Simulation summary

compound  symmetry  system  theory  distance from V to N (the nearest N) [Å]  stretching force constant between V and N (the nearest N) [eV/Å²]  distance from V to N (the 2nd to 4th nearest N) [Å]  stretching force constant between V and N (the 2nd to 4th nearest N) [eV/Å²]
wurtzite aluminum nitride  P6₃mc  vanadium-on-aluminum substitution, charge state +2  DFT (PBEsol)  1.83  14.9  1.83  16.0